## In2Si2O7 (C2/m), -1% biaxial strain in the (001) plane
GGA-PBE results
remark: doubtful
mh* (harmonic average over directions): 2.073 m0

## SrPbHf2Se6 (Amm2, no. 38)
GGA-PBEsol results
mh* (harmonic average over directions): 0.260 m0

## AuCl, two-dimensional crystal, -0.5% biaxial strain in its plane
GGA-PBE results
mh* (harmonic average over directions): 0.570 m0

## ordered Hg0.25Mg0.75S0.75Se0.25 (P3m1, no. 156)
PBEsol+SOC results
mh* (harmonic average over directions): 0.706 m0

## ordered In0.5Sc0.5N (P3m1, no. 156)
GGA-PBE results
remark: doubtful
mh* (harmonic average over directions): 0.556 m0

## ordered MoS0.25Se1.75 (P3m1, no. 156), -0.8% biaxial strain in the (0001) plane
PBE+D3(BJ) results
mh* (harmonic average over directions): 1.177 m0
E_strain: 1.911 meV/atom
mean biaxial stress (tension positive): -1.866 GPa

## ordered Ge0.5Si0.5O2 (I41/amd, no. 141)
WC results
mh* (harmonic average over directions): 1.562 m0

## Te2MoO9 (P-3m1, no. 164), at 9 GPa
GGA-PBE results
remark: doubtful
mh* (harmonic average over directions): 1.297 m0

## Rb2GeSe3 (C2/m)
GGA-PBEsol results
mh* (harmonic average over directions): 1.494 m0

## K5LiSe3 (P-62m, no. 189)
GGA-PBEsol results
remark: doubtful
mh* (harmonic average over directions): 2.343 m0

## MgV2O6 (C2/m, no. 12), at 2 GPa
GGA-PBEsol results
mh* (harmonic average over directions): 1.841 m0

## 4H-SiC, +1% biaxial strain in the (0001) plane
GLLB-SC results
mh* (harmonic average over directions): 0.596 m0
lab value: unstrained SiC (4H, P63mc): hole mass 1 m_e (300 K)

## Na2MoO4 (Fd-3m, no. 227), -0.5% uniaxial strain along [001]
GGA-PBEsol results
mh* (harmonic average over directions): 6.617 m0
E_strain: 0.052 meV/atom
applied uniaxial stress (σ > 0 for tension): -0.450 GPa

## Cu2ScGaO4 (P-3m1, no. 164)
DFT-LDA results
mh* (harmonic average over directions): 0.983 m0

## ordered Mg0.25Cd0.75Se (Amm2, no. 38)
revPBE results
mh* (harmonic average over directions): 0.277 m0

## ordered Ba0.5Sr0.5WO4 (I-4, no. 82)
GGA-PBEsol results
mh* (harmonic average over directions): 2.604 m0
isotropic shear modulus μ (Hill approximation): 28.12 GPa
Hill-averaged Young's modulus: 73.95 GPa
elastic modulus C11: 107.3 GPa
elastic modulus C12: 60.54 GPa